Computed values

Calculations on Fe1 Os1 V2 (space group Fm-3m, #225) with DFT-r2SCAN yield a net magnetic moment μ of 0.00 μB per atom.
With DFT-r2SCAN, we obtain for N2 U1 V1 (space group Pnma, #62) (remark: the magnetic order is undecided) a net magnetic moment μ of 0.28 μB per atom.